[PBEsol+DMFT] chalcopyrite CuBSe2 [I-42d], Mn substituting for B, 1 in 10: largest screened d-shell local moment in the paramagnetic phase = 4.580 μB, largest equal-time local magnetic moment of any d shell = 4.631 μB
[PBEsol+DMFT] RhSbS [P213]: largest screened d-shell local moment in the paramagnetic phase = 0.027 μB, largest equal-time local magnetic moment of any d shell = 1.162 μB
[PBEsol+DMFT] nickel(II) aluminate spinel: largest screened d-shell local moment in the paramagnetic phase = 1.903 μB, largest equal-time local magnetic moment of any d shell = 1.930 μB
[PBEsol+DMFT] BaSrFe2O6 [P4/mmm]: largest screened d-shell local moment in the paramagnetic phase = 3.756 μB, largest equal-time local magnetic moment of any d shell = 3.918 μB
[PBEsol+DMFT] Ta2Fe3Co [R-3m], neutral tantalum-on-iron antisite, 24-atom host supercell: largest screened d-shell local moment in the paramagnetic phase = 0.855 μB, largest equal-time local magnetic moment of any d shell = 1.980 μB
[PBEsol+DMFT] FeAlSi [I4mm], neutral iron vacancy defect, 27-atom host supercell: largest screened d-shell local moment in the paramagnetic phase = 0.643 μB, largest equal-time local magnetic moment of any d shell = 1.701 μB
[PBEsol+DMFT] V2Se3 [P2_1/m], (010) facet, film thickness 6.5 Å: largest screened d-shell local moment in the paramagnetic phase = 0.683 μB, largest equal-time local magnetic moment of any d shell = 1.987 μB, quasiparticle mass renormalization = 1.693
[PBEsol+DMFT] Mn2PtNi9 [P-3m1], (0001) facet, film thickness 12.3 Å: largest screened d-shell local moment in the paramagnetic phase = 3.951 μB, largest equal-time local magnetic moment of any d shell = 4.034 μB
[PBEsol+DMFT] TaVSi [P-62m], neutral V-on-Si antisite (6-fold site), 27-atom cell: largest screened d-shell local moment in the paramagnetic phase = 0.469 μB, largest equal-time local magnetic moment of any d shell = 1.895 μB
[PBEsol+DMFT] Mn2CoSn [F-43m], (110) facet, film thickness 4.2 Å: largest screened d-shell local moment in the paramagnetic phase = 3.836 μB, largest equal-time local magnetic moment of any d shell = 3.932 μB
[PBEsol+DMFT] Mn3Ga2Al [P2/m]: largest screened d-shell local moment in the paramagnetic phase = 2.738 μB, largest equal-time local magnetic moment of any d shell = 3.096 μB
[PBEsol+DMFT] infinite-layer CaCuO2: largest screened d-shell local moment in the paramagnetic phase = 0.219 μB, largest equal-time local magnetic moment of any d shell = 0.789 μB